We ran DFT (PBEsol) on orthorhombic CoFe [Pmm2] ((001) biaxial strain, ε = -2%) (remark: doubtful) and found that its energy relative to the unstrained cell is 12.48 meV/atom. We ran DFT (PBE) on cubic SrTiO₃ [Pm3̄m] (+2% strain along the [001] axis, no transverse cell relaxation) and found that its energy relative to the unstrained cell is 4.123 meV/atom and its uniaxial stress, positive in tension is 5.665 GPa. When monoclinic Sc₂Au₂O₃Se₃ [C2] (-0.5% strain applied along the [100] axis) is calculated with PET-OMAD-S+D3(BJ) (machine-learned potential), the energy relative to the unstrained cell is 0.213 meV/atom and the uniaxial stress, positive in tension is -0.786 GPa. When Ga2AlPAs2 [I-4m2] (-3.6% biaxial strain in the (100) plane, other dimensions held) is calculated with PET-OMAD-S (machine-learned potential), the energy relative to the unstrained cell is 32.39 meV/atom and the mean in-plane stress, positive in tension is -7.098 GPa. We ran PET-OMAD-S (machine-learned potential) on fluorite CaF₂ (+1.5% strain applied along the [110] axis) and found that its energy relative to the unstrained cell is 0.952 meV/atom and its uniaxial stress, positive in tension is 1.513 GPa. When beta-tridymite SiO2 [P63/mmc] (+3% shear strain between [1-100] and [11-20]) is calculated with non-SCC DFTB (tight binding), the energy relative to the unstrained cell is 2.390 meV/atom and the shear stress is 1.575 GPa. When kesterite Cu₂ZnSnS₄ (+4.5% strain along the [100] axis, no transverse cell relaxation) is calculated with DFT (PBE), the energy relative to the unstrained cell is 10.84 meV/atom and the uniaxial stress, positive in tension is 3.827 GPa. We ran DFT (PBE) on orthorhombic TaNbP₂ [Imm2] ((010) biaxial strain, ε = +2.4%) and found that its energy relative to the unstrained cell is 17.22 meV/atom and its mean in-plane stress, positive in tension is 7.039 GPa. When hexagonal TiMoTe₄ [P6̄m2] ((0001) biaxial strain, ε = -3%) is calculated with rev-vdW-DF2 (remark: doubtful), the energy relative to the unstrained cell is 15.49 meV/atom. We ran DFT (PBEsol) on a sheet of MoSeTe (+1.2% biaxial strain in its plane) and found that its energy relative to the unstrained cell is 3.446 meV/atom and its mean in-plane stress, positive in tension is 1.448 N/m. We ran DFT (PBEsol) on tetragonal Zn₆S₅Se [P4̄m2] (+1.5% strain applied along the [110] axis) and found that its energy relative to the unstrained cell is 0.801 meV/atom and its uniaxial stress, positive in tension is 0.880 GPa. When rock-salt LaN (strained +1.5% in shear between [110] and [001]) is calculated with LAK, the energy relative to the unstrained cell is 1.034 meV/atom and the shear stress is 1.161 GPa. We ran MACE-MPA-0+D3(BJ) (machine-learned potential) on trigonal WMoS₄ [P3̄m1] (+1.5% biaxial strain in (0001), no Poisson relaxation) and found that its energy relative to the unstrained cell is 8.380 meV/atom and its mean in-plane stress, positive in tension is 4.807 GPa. When rhombohedral ScZnAlO₄ [R3m] ((0001) biaxial strain, ε = -2%) is calculated with rigid-ion Morse (force field), the energy relative to the unstrained cell is 8.489 meV/atom and the mean in-plane stress, positive in tension is -6.627 GPa. We ran LDA+U on orthorhombic Ba₂TiPbO₆ [Amm2] ((001) biaxial strain, ε = +3%) and found that its energy relative to the unstrained cell is 20.55 meV/atom and its mean in-plane stress, positive in tension is 7.503 GPa. We ran SevenNet-0 (machine-learned potential) on orthorhombic Sr₂HfTiO₆ [Amm2] (-3% biaxial strain in (001), no Poisson relaxation) and found that its energy relative to the unstrained cell is 28.86 meV/atom and its mean in-plane stress, positive in tension is -12.30 GPa.